According to DFT (r2SCAN), a Ho2Al(100) slab (No. 62) (top layer a half-occupied layer of Ho, then Ho) has a WF of 2.71 eV.